Computed values

Formula & System & Method & Remark & Result \\
\hline
α-cristobalite SiO2(101) with 4.9 single silanols per nm² & Si atom (in H5N2Si; bonded to 2 H and N, and to O of the surface) of the adsorbed product of the step O-SiH3* + N2H4 → O-SiH2(NHNH2)* + H2 (earlier: SiH3(NiPr2) binds at O-H and loses NiPr2 as HNiPr2), coverage 0.61 per nm² & PBEsol ΔSCF on r2SCAN+rVV10 geometries & its lab check passed, but had no case like this; the product may have lower forms & Si 2p3/2 core ionization energy (relative to the vacuum level of the surface with no adsorbate, calibrated using one experimental peak) 107.30 eV; ΔBE(Si 2p3/2) vs. the substrate peak -1.10 eV \\
bare AlN(10$\bar{1}$0) surface & Si atom (in Cl4Si2; bonded to 2 Cl and Si, and to N of the surface; one of 2 alike) of reacted Si2Cl6 (split into Cl4Si2 (on Al and N) and 2 × Cl (on Al)), coverage 1.08 per nm² & r2SCAN ΔSCF on r2SCAN+rVV10 geometries & its lab check passed, but had no case like this; other products may be lower & Si 2p3/2 core ionization energy (relative to the vacuum level of the surface with no adsorbate, calibrated using one experimental peak) 107.53 eV \\
pristine β-Si$_3$N$_4$(0001) & surface Si atom (bonded to 3 N, and to F of the adsorbate; 0.2 Å below the adsorbate-free surface's top heavy atom; one of 3 alike) beside reacted ClF3 (split into Cl (on N) and 3 × F (on Si)), coverage 0.67 per nm² & r2SCAN ΔSCF on r2SCAN+rVV10 geometries & its lab check passed, but had no case like this; the surface is metastable, as it has a lower form; other products may be lower & Si 2p3/2 core ionization energy (relative to the vacuum level of the surface with no adsorbate, calibrated using one experimental peak) 107.01 eV; ΔBE(Si 2p3/2) vs. the substrate peak 0.20 eV; Si 2p3/2 CLS in the initial-state approximation, relative to the substrate peak 0.45 eV; final-state component of the Si 2p3/2 CLS (referenced to the substrate line) -0.25 eV \\
bare W(110) & Si atom (bonded to 2 H and 2 I, and to 4 W of the surface) of intact adsorbed SiH2I2, coverage 0.88 per nm² & PBEsol ΔSCF on r2SCAN+rVV10 geometries & its lab check passed, but had no case like this; at best metastable, as a reacted form is lower & Si 2p3/2 core-level binding energy relative to E$_F$ (calibrated against one experimental peak) 100.36 eV \\
clean 4H-SiC (11$\bar{2}$0) & surface Si atom (bonded to 3 C, and to Cl of the adsorbate; 0.1 Å below the adsorbate-free surface's top heavy atom) beside reacted SiMe3Cl (split into C2H6ClSi (on C and Si) and CH3 (on Si)), coverage 0.93 per nm² & r2SCAN ΔSCF on r2SCAN+rVV10 geometries & its lab check passed, but had no case like this; other products may be lower & Si 2p3/2 core ionization energy (relative to the vacuum level of the surface with no adsorbate, calibrated using one experimental peak) 105.85 eV; ΔBE(Si 2p3/2) vs. the substrate peak 0.32 eV; Si 2p3/2 CLS in the initial-state approximation, relative to the substrate peak 0.19 eV; final-state component of the Si 2p3/2 CLS (referenced to the substrate line) 0.13 eV \\
amorphous InGaZnO$_4$ with 6.9 OH groups/nm² & Si atom (in C2H7NSi; bonded to H and N, and to 2 O of the surface) of the adsorbed product of the step O-H* + O-SiH(NMe2)2* → (O)2SiH(NMe2)* + HNMe2 (earlier: SiH(NMe2)3 binds at O-H and loses NMe2 as HNMe2), coverage 0.86 per nm² & HSE06 ΔSCF on r2SCAN+rVV10 geometries & its lab check passed, but had no case like this; one small patch, and a learned potential made the glass; the surface is metastable, as it has a lower form; the product may have lower forms & Si 2p3/2 core ionization energy (relative to the vacuum level of the surface with no adsorbate, calibrated using one experimental peak) 106.01 eV \\
Si(111)-2×2 with adatoms plus rest atoms, clean & surface Si atom (bonded to 3 Si, and to C of the adsorbate; 1.0 Å below the adsorbate-free surface's top heavy atom) beside intact adsorbed acetylacetone (enol), coverage 0.65 per nm² & PBEsol ΔSCF on r2SCAN+rVV10 geometries & the real surface's full reconstruction is left out; at best metastable, as a reacted form is lower & Si 2p3/2 core ionization energy (relative to the vacuum level of the surface with no adsorbate, calibrated using one experimental peak) 104.30 eV; ΔBE(Si 2p3/2) vs. the substrate peak 0.07 eV \\
bare C54-TiSi2(001) & surface Si atom (bonded to 4 Ti, and to Hf of the adsorbate; 0.1 Å above the adsorbate-free surface's top heavy atom) beside intact adsorbed HfCp(NMe2)3, coverage 0.64 per nm² & PBEsol ΔSCF on r2SCAN+rVV10 geometries & its lab check passed, but had no case like this; the thin slab distorts; the surface is metastable, as it has a lower form; partly dissociated, with a bond stretched by over 18%; at best metastable, as a reacted form is lower & Si 2p3/2 core-level binding energy relative to E$_F$ (calibrated against one experimental peak) 99.29 eV; ΔBE(Si 2p3/2) vs. the substrate peak 0.13 eV \\
bare Cu$_2$O(111) surface & Si atom (in Cl4Si2; bonded to 2 Cl and Si, and to O of the surface; one of 2 alike) of reacted Si2Cl6 (split into Cl4Si2 (on Cu and O) and 2 × Cl (on Cu)), coverage 0.81 per nm² & HSE06 ΔSCF on r2SCAN+rVV10 geometries & its lab check passed, but had no case like this; another termination may be more stable; the surface is metastable, as it has a lower form; other products may be lower; less sure, as electrons probably drifted into a level that the hole pulls down & Si 2p3/2 core ionization energy (relative to the vacuum level of the surface with no adsorbate, calibrated using one experimental peak) 107.28 eV \\
Si$_{0.5}$Ge$_{0.5}$(100) passivated with OH on the Si end and H on the Ge end of every dimer, switching sides from one dimer to the next in the row & surface Si atom (bonded to H, Si and 2 Ge; 1.6 Å below the adsorbate-free surface's top heavy atom) beside reacted SiHCl3 (split into Cl3HOSi (with OH from the slab, with no bond to the surface) and H (on Si)), coverage 0.82 per nm² & r2SCAN ΔSCF on r2SCAN+rVV10 geometries & its lab check passed, but had no case like this; one random arrangement of the alloy; other products may be lower & Si 2p3/2 core ionization energy (relative to the vacuum level of the surface with no adsorbate, calibrated using one experimental peak) 103.78 eV; ΔBE(Si 2p3/2) vs. the substrate peak 0.15 eV; Si 2p3/2 CLS in the initial-state approximation, relative to the substrate peak -0.09 eV; final-state component of the Si 2p3/2 CLS (referenced to the substrate line) 0.24 eV \\
bare a-Al$_2$O$_3$ & Si atom (bonded to 3 C and Cl) of intact adsorbed SiMe3Cl, coverage 0.90 per nm² & PBEsol ΔSCF on r2SCAN+rVV10 geometries & its lab check passed, but had no case like this; one small patch, and a learned potential made the glass; at best metastable, as a reacted form is lower & Si 2p3/2 core ionization energy (relative to the vacuum level of the surface with no adsorbate, calibrated using one experimental peak) 107.38 eV \\
bare (010) surface of NiSi (space group Pnma, b < a and b < c) & surface Si atom (bonded to 4 Ni and Si, and to P of the adsorbate; 0.1 Å above the adsorbate-free surface's top heavy atom; one of 2 alike) beside intact adsorbed PCl3, coverage 0.89 per nm² & PBEsol ΔSCF on r2SCAN+rVV10 geometries & its lab check passed, but had no case like this; the thin slab distorts; the surface is metastable, as it has a lower form; at best metastable, as a reacted form is lower & Si 2p3/2 core-level binding energy relative to E$_F$ (calibrated against one experimental peak) 99.60 eV; ΔBE(Si 2p3/2) vs. the substrate peak -0.17 eV \\
CoSi$_2$(111) (bare, Si-Co-Si termination) & surface Si atom (bonded to 3 Co and Si, and to Si of the adsorbate; level with the adsorbate-free surface's top heavy atom) beside reacted SiI4 (split into I2Si (on Co and Si) and 2 × I (on Co and Si)), coverage 0.91 per nm² & RPBE ΔSCF on r2SCAN+rVV10 geometries & its lab check passed, but had no case like this; other products may be lower & Si 2p3/2 core-level binding energy relative to E$_F$ (calibrated against one experimental peak) 99.20 eV; ΔBE(Si 2p3/2) vs. the substrate peak -0.29 eV \\
clean, symmetrically dimerized (2×1) diamond(100) surface & Si atom (in SiH3; bonded to 3 H, and to C of the surface) of reacted SiH4 (split into SiH3 (on C) and H (on C)), coverage 0.99 per nm² & HSE06 ΔSCF on r2SCAN+rVV10 geometries & its lab check passed, but had no case like this; other products may be lower & Si 2p3/2 core ionization energy (relative to the vacuum level of the surface with no adsorbate, calibrated using one experimental peak) 105.95 eV \\
clean Co(0001) & Si atom (bonded to 2 H and 2 I) of intact adsorbed SiH2I2, coverage 1.19 per nm² & RPBE ΔSCF on r2SCAN+rVV10 geometries & its lab check passed, but had no case like this; at best metastable, as a reacted form is lower & Si 2p3/2 core-level binding energy relative to E$_F$ (calibrated against one experimental peak) 100.61 eV \\
clean Pd(111) & Si atom (in Cl3Si; bonded to 3 Cl, and to 3 Pd of the surface) of reacted SiCl4 (split into Cl3Si (on Pd) and Cl (on Pd)), coverage 0.95 per nm² & PBEsol ΔSCF on r2SCAN+rVV10 geometries & its lab check passed, but had no case like this; other products may be lower & Si 2p3/2 core-level binding energy relative to E$_F$ (calibrated against one experimental peak) 101.05 eV \\
bare InP(110) & Si atom (bonded to N and 3 C) of intact adsorbed SiMe3(NMe2), coverage 0.68 per nm² & HSE06 ΔSCF on r2SCAN+rVV10 geometries & its lab check passed, but had no case like this & Si 2p3/2 core ionization energy (relative to the vacuum level of the surface with no adsorbate, calibrated using one experimental peak) 106.08 eV \\
clean Rh(111) & Si atom (in C2H6Si; bonded to 2 C, and to 3 Rh of the surface) of the adsorbed product of the step SiMe3* → SiMe2* + Me* (earlier: SiMe3(NMe2) dissociates at its bond to NMe2), coverage 1.01 per nm² & PBEsol ΔSCF on r2SCAN+rVV10 geometries & its lab check passed, but had no case like this; the product may have lower forms & Si 2p3/2 core-level binding energy relative to E$_F$ (calibrated against one experimental peak) 99.25 eV \\
bare monoclinic HfO2(-111) & Si atom (in C2H6ClSi; bonded to 2 C and Cl, and to O of the surface) of reacted SiMe2Cl2 (split into C2H6ClSi (on Hf and O) and Cl (on Hf)), coverage 0.76 per nm² & PBEsol ΔSCF on r2SCAN+rVV10 geometries & its lab check passed, but had no case like this; other products may be lower & Si 2p3/2 core ionization energy (relative to the vacuum level of the surface with no adsorbate, calibrated using one experimental peak) 107.12 eV \\
hydroxylated anatase TiO$_2$(001) surface (4.7 terminal OH/nm²) & Si atom (bonded to C and 3 Cl, and to O of the surface) of intact adsorbed Si(nPr)Cl3, coverage 0.78 per nm² & r2SCAN ΔSCF on r2SCAN+rVV10 geometries & its lab check passed, but had no case like this; the real surface's full reconstruction is left out & Si 2p3/2 core ionization energy (relative to the vacuum level of the surface with no adsorbate, calibrated using one experimental peak) 107.86 eV \\
clean Ta(110) & Si atom (in ClSi; bonded to Cl, and to 4 Ta of the surface) of reacted SiCl4 (split into ClSi (on Ta) and 3 × Cl (on Ta)), coverage 0.81 per nm² & PBEsol ΔSCF on r2SCAN+rVV10 geometries & its lab check passed, but had no case like this; other products may be lower & Si 2p3/2 core-level binding energy relative to E$_F$ (calibrated against one experimental peak) 99.14 eV \\